First-principles data

With TASK, we obtain for C14 Os2Y (P63/mmc) (remark: not checked against measurements; the lattice has imaginary phonons at 295 K in one or more functionals) a SF, summed over both spins of 28.7 Å⁻², an average Fermi velocity of 3.72 ×10⁵ m/s and a density of states at the Fermi level of 1.03 states/(eV atom).

With r2SCAN+SOC, we obtain for lutetium aluminum silicide (LuAlSi) (Cmcm) (remark: not checked against measurements) a SF, summed over both spins of 16.4 Å⁻², an average Fermi velocity of 7.71 ×10⁵ m/s and a density of states at the Fermi level of 0.262 states/(eV atom).